When an O atom (bonded to 1 In, 1 Ga and 2 Zn; 2.89 Å from the defect) at interstitial H (charge -1; as H on metal; nearest metals Zn at 1.7 Å, Zn at 1.8 Å, Zn at 2.9 Å, In at 3.0 Å and Ga at 3.6 Å) in amorphous InGaZnO$_{4}$ with a low mass density of 5.24 g cm⁻³ is calculated with r2SCAN (remark: such values missed their lab check; a learned potential made the glass; usually not the lowest form at this charge; includes a lasting rearrangement of the glass), the quadrupole coupling C_Q of ¹⁷O is -2.00 MHz and the field-gradient asymmetry η is 0.78.